Simulation summary

Fe3PdPtNi2 (space group P-1, no. 2) | PBEsol | computed VBM–CBM gap 0.00 eV
Z phase (NbCrN), (110) facet, 10.6 Å slab | PBEsol | computed VBM–CBM gap 0.00 eV
IrGe2 (space group Fm-3m), (110) surface, 4.2 Å film | r2SCAN+SOC | computed VBM–CBM gap 0.00 eV
FePtCu2 (space group I-4m2), (100) surface, 7.4 Å film | r2SCAN | computed VBM–CBM gap 0.00 eV